r²SCAN+rVV10 run on triclinic C18H16B2F8N4 (P-1, No. 2) finished: closest C–H contact distance = 1.08 Å, closest C–N contact distance = 1.32 Å, closest B–F contact distance = 1.39 Å
r2SCAN run on Ni3CrSe2S2 (Cmm2) finished: elastic shear modulus = 21.3 GPa, modulus of elasticity in tension = 56.0 GPa, lateral contraction ratio ν = 0.31, density = 5.07 g cm⁻³, bulk modulus under hydrostatic loading = 49.2 GPa, universal anisotropy index (5G_V/G_R + K_V/K_R − 6) = 1.2
r2SCAN run on tetragonal Ta2Mo (I4/mmm, No. 139) finished: absorptive part of the interband relative permittivity at 3 eV = 22, absorptive part of the interband relative permittivity at 5 eV = 17
r²SCAN+rVV10 run on monoclinic Rb3Tl2NpSe6 (C2/m, No. 12) finished: mean atoms-in-molecules (AIM) charge on Rb = 0.78 e, mean atoms-in-molecules (AIM) charge on Tl = 0.76 e, mean atoms-in-molecules (AIM) charge on Np = 1.92 e, mean atoms-in-molecules (AIM) charge on Se = -0.96 e
r2SCAN run on tetragonal Pd2PoO4 (I41/a, No. 88) finished: avg. Bader vol. (Pd) = 14.1 Å^3, avg. Bader vol. (Po) = 14.9 Å^3, avg. Bader vol. (O) = 10.6 Å^3
r2SCAN run on monoclinic HfPdAu6 (C2/m, No. 12) finished: absorptive part of the interband relative permittivity at 3 eV = 16, absorptive part of the interband relative permittivity at 5 eV = 7.4
r2SCAN run on monoclinic Na2SrHgF8 (P2/m, No. 10) finished: magnetization M = 0.00 μ_B/atom
r2SCAN run on orthorhombic Sr3In2Ge (Cmcm, No. 63) finished: 400–700 nm absorption cross section per volume of a sphere in water in the small-particle limit = 18 μm²/μm³, 700–1350 nm absorption cross section per volume of a sphere in water in the small-particle limit = 7.4 μm²/μm³
r²SCAN with spin–orbit coupling run on monoclinic CuZnBr3 (C2/m, No. 12) finished: r2SCAN band gap with spin-orbit coupling = 1.72 eV
r²SCAN shifted to the HSE06 gap run on rhombohedral Li4Tb3BiS8 (R-3m, No. 166) (remark: 4f levels left out) finished: direct absorption edge (α = 1 μm⁻¹) = 3.44 eV, calculated excess of the optical onset over the energy gap = 0.66 eV, direct absorption edge (α = 10 μm⁻¹) = 4.00 eV, direct absorption coefficient at 589 nm = 0.00 per μm, ideal solar conversion efficiency of a 0.5 micron thick PV cell without phonon-assisted absorption = 1.3 %
r2SCAN run on CsCuO2 (Cmcm) finished: elastic stiffness C44 = 11.4 GPa, elastic stiffness C55 = 6.3 GPa, elastic stiffness C66 = 7.0 GPa
r2SCAN run on orthorhombic LaAl2AmO6 (Imm2, No. 44) finished: magnetization M = 0.60 μ_B/atom